Computed values

La3BeAlS7 in P63, (10-10) surface
functional: the study of adsorption in HSE06 (starting from r2SCAN's structures)
HSE06 adsorption energy of CO: -0.34 eV

Ag2SiSeS2 in Imm2, (100) slab
functional: r2SCAN+rVV10
ionization potential (IP): 5.8 eV

Ag8Al8TeS15 in C2
functional: r2SCAN
volume per atom: 22 Å³/atom

LiWRu2 in Fm-3m, neutral Ru vacancy, Ru-rich
functional: r2SCAN
ΔEf: 2.5 eV

KSrDyWO6 in F-43m
functional: r2SCAN+rVV10
volume per atom: 14 Å³/atom

Hf2AlN MAX phase, interstitial He atom
functional: r2SCAN
interstitial helium binding energy: -2.55 eV
ΔV_rel(He_i): 5.8 Å³
total magnetic moment of the cell with one extra He atom relative to the pristine cell: 0.00 μ_B

MoMnAs2 in Pmn2_1, (011) slab
functional: r2SCAN
ΔE_H* (r2SCAN): -0.87 eV
r2SCAN Ead(OH): -1.293 eV
ΔE(H*) − ΔE(OH*) computed with r2SCAN: 0.43 eV

HgIn2S4 in Fd-3m
functional: r2SCAN
net spin moment: 0.0 Bohr magnetons per atom

Ca2NdNbO6 in P2_1/c
functional: r2SCAN
shear modulus: 68 GPa
Young's modulus E: 175 GPa

In15TcSe16S8 in P1
functional: r2SCAN+rVV10
density ρ: 4.28 g/cm3
ΔE vs. competing phases: 148 meV/atom
E_coh per atom: 3.41 eV/atom

K6CdTe4 in P63mc, (10-10) surface
functional: r2SCAN+rVV10
ionization potential (IP): 3.3 eV

Cs2NiO2 in I4/mmm
functional: r2SCAN+U
density ρ: 4.50 g/cm3
ΔE vs. competing phases: -33 meV/atom

ZnSiBi2 in I-42d, (110) slab
functional: r2SCAN
work function Φ: 4.3 eV

CdSnSbP in Cc, (10-1) slab
functional: r2SCAN+rVV10
surface energy σ: 0.6 J m-2

Lu17Al6TaO36 in P1
functional: r2SCAN
formation enthalpy: -3.6 eV/atom

Sc2PdCu in P4/mmm
functional: r2SCAN
formation enthalpy: -0.6 eV/atom